Calculated properties

amorphous phase of InGaZnO4 (3 K/ps quench), O atom (bonded to 1 In, 2 Ga and 1 Zn; 2.88 Å from the defect) at an O vacancy holding two H (charge +2; as one H on metal and a hydroxyl; the missing O was bonded to 3 In and 1 Zn; nearest metals In at 2.1 Å, In at 2.1 Å, In at 2.6 Å, Zn at 2.7 Å and Ga at 3.2 Å)
functional: HSE06 on r2SCAN geometries
remark: such values missed their lab check; a learned potential made the glass
NQCC C_Q for ¹⁷O: -2.05 MHz

amorphous SiO2 with 4.1×10¹⁴ OH/cm², reaction Ru(chd)(CO)3 → Ru(chd)(CO)2* + CO (Ru(chd)(CO)3 = tricarbonyl(1,3-cyclohexadiene)ruthenium) at a full inhibitor layer of acetic acid (bound by AcOH + OH* → C2H3O2* + H2O; 3.4 per nm²), less one molecule per cell,, A = 1.45 nm² per cell
functional: r2SCAN+rVV10
remark: one patch of a glass that a learned potential made; the slab has a lower form
Bader charge of the reacting O atom at the transition state: -1.67 e
Bader charge of the reacting Ru atom at the transition state: 0.80 e
Bader charge of the reacting C atom at the transition state: 1.19 e